DFT results

BaCaZnIn (space group F4̄3m, no. 216), zirconium replacing calcium, 1 in every 8 substituted by HSE06 (remark: doubtful) → DOS near E_F (about ±0.4 eV) 0.554 states/eV per atom
Rh₅PtAl₆ (space group C2/m, no. 12), cadmium replacing aluminum (next to 6 Al, 2 Pt and 6 Rh), 1 in every 18 substituted by r²SCAN+SOC → DOS near E_F (about ±0.4 eV) 0.319 states/eV per atom
Co₃Se₄ (space group I4₁/amd, no. 141), phosphorus replacing selenium, 1 in every 16 substituted by r²SCAN → DOS near E_F (about ±0.4 eV) 0.711 states/eV per atom
NiAg2Al5 (space group R3m) by PBEsol → DOS near E_F (about ±0.4 eV) 0.430 states/eV per atom